DFT results

Formula; Case; Method; Remark; Result
4H-SiC(0001) slab with one H atom bonded to each top-layer Si atom; reacted O2 (split into 2 × OH (with H from the slab, on Si)), θ = 1.02 nm⁻²; r2SCAN on r2SCAN+rVV10 geometries; other products may be lower; ΔE_vac relative to the adsorbate-free surface -0.15 eV
reaction of SiF2(SiH3)2 with NH3 in water to give SiF2(NH2)(SiH3) and SiH4; 1 M in pure H2O, no dissociation, no explicit solvent waters; PBE0-D3(BJ)/SMD//B3LYP-D4; checked against only a few measurements; ΔG at 25 °C -76.0 kJ mol⁻¹
bare (110)-oriented tungsten surface; "C atom (in C2H5; bonded to 2 H and C, and to 3 W of the surface; one of 2 alike) of reacted AlEt3 (split into C2H5Al (on W) and 2 × C2H5 (on W)), θ = 0.88 nm⁻²"; PBEsol ΔSCF on r2SCAN+rVV10 geometries; "not checked against measurements; other products may be lower"; core-level C 1s binding-energy shift (relative to C bonded to 2 H, C and Al in gaseous AlEt3, after adding the adsorbate-free surface's work function) 0.52 eV
wurtzite Al0.75Sc0.25N(0001) capacitor with short-circuited Ni(111) electrodes; 8 cation planes thick, ordered alloy with zigzag chains of the rarer cation, fcc Ni strained to fit the film, abrupt single-domain model, at the interface that the polarization points away from; r2SCAN+rVV10; not checked against measurements; "areal density of N(film)–Ni(electrode) contacts 19.5 per nm²; minimum d(N–Ni) across the interface (film N, electrode Ni) 2.01 Å; average N(film)–Ni(electrode) contact distance 2.09 Å; areal density of Al(film)–Ni(electrode) contacts 16.7 per nm²; minimum d(Al–Ni) across the interface (film Al, electrode Ni) 2.54 Å; average Al(film)–Ni(electrode) contact distance 2.71 Å"
wurtzite CdS; Zn at the Cd position, μi = μi(pure element) for every species; rev-vdW-DF2 with HSE06 band edges; not checked against measurements; "formation energy with the Fermi level at midgap -0.38 eV; favored charge state for the Fermi level at the gap center 0.00 e"
Si; substitutional Mo, charge -1, spin 1/2, about D2d symmetry, nucleus: Si with 4 Si at 2.35 to 2.36 Å, 4.51 Å from the atom with the most spin, mean of 8 alike; HSE06; -; Voronoi atomic spin population ρ 0.000 electrons
the reaction SiH2I* → SiHI* + H* on Si-terminated Mo3Si(110); -; rev-vdW-DF2; this method missed its lab check; intrinsic activation energy of the surface step, from the adsorbed reactant 0.25 eV
amorphous In-Ga-Zn oxide (In:Ga:Zn = 1:1:2); "In atom (neighbours O at 2.09, 2.13, 2.19, 2.20, 2.23 and 2.29 Å; nearest metal Zn at 2.99 Å; 5.05 Å from the defect) at an O vacancy (charge +1; the missing O was bonded to 1 Ga and 2 Zn; nearest metals Ga at 1.9 Å, Zn at 2.1 Å, Zn at 2.5 Å, Zn at 3.2 Å and Ga at 3.3 Å)"; LAK on r2SCAN geometries; "not checked against measurements; a learned potential made the glass; the isotropic part lacks core polarization; this form is never the stable one in HSE06"; "isotropic hyperfine constant A_iso of ¹¹⁵In 66.5 MHz; principal value of A(¹¹⁵In) with the smallest magnitude 63.1 MHz; intermediate-magnitude principal value of the ¹¹⁵In hyperfine tensor 63.5 MHz; strongest principal hyperfine coupling to the indium-115 nucleus 72.9 MHz"
reaction Ni(CH2CHCH2)Cp(g) + 2 SiH3Cl(g) → NiSi(s) + 8/5 CpH(g) + SiCl2(g) + 16/5 H2(g); -; r2SCAN+rVV10//rev-vdW-DF2; this method missed its lab check, putting depositions too far uphill; "ΔEel for the reaction 0.43 eV; free energy of reaction, ΔGr, at 200 °C and a partial pressure of 1 bar for each gas -1.37 eV; free energy of reaction, ΔGr, at 300 °C and a partial pressure of 1 bar for each gas -1.70 eV; free energy of reaction, ΔGr, at 400 °C and a partial pressure of 1 bar for each gas -2.03 eV"
a shorted capacitor of polar (Pca21) Hf0.5Zr0.5O2 (001) between W(110) electrodes; 8 cation planes thick, ordered alloy, bcc W strained to fit the film, abrupt single-domain model, polarization counted from cubic fluorite, planes counted from the interface that the polarization points away from; r2SCAN+rVV10; not checked against measurements; "out-of-plane component of the cation–anion relative polar displacement for cation layer 2 0.29 Å; out-of-plane component of the cation–anion relative polar displacement for cation layer 3 0.31 Å; out-of-plane component of the cation–anion relative polar displacement for cation layer 4 0.31 Å; out-of-plane component of the cation–anion relative polar displacement for cation layer 5 0.31 Å; out-of-plane component of the cation–anion relative polar displacement for cation layer 6 0.32 Å; out-of-plane component of the cation–anion relative polar displacement for cation layer 7 0.32 Å"
β-phase Si3N4 (0001) surface functionalized with NH2 at 6.0 groups/nm² and NH at 6.0 groups/nm²; etch step (*N)2(*NH)Si(OH) + HF(g) → (*N)2SiF(OH)···*NH2 (HF adding across the Si-N back bond (to *NH)), 1.50 nm² supercell; HSE06-D3(BJ)//r2SCAN+rVV10; -; "calculated Eg of the thin slab before reaction, surface states included 4.39 eV; highest occupied orbital energy of the initial slab on the absolute vacuum scale -5.08 eV; position of the slab's lowest empty level prior to reaction, with the vacuum level set to zero -0.69 eV; calculated band gap of the thin slab with adsorbed products, including surface states 4.23 eV"
decomposition of adsorbed Al(acac)(CH3CH(CH2)CH3)2 to adsorbed Al(CH3CH(CH2)CH3)2 and adsorbed acetylacetonate on the Al/Ir-terminated (110) surface of IrAl; acac: acetylacetonate; r2SCAN+rVV10//rev-vdW-DF2; this method puts whole depositions too far uphill; ΔrE for separately adsorbed species 0.13 eV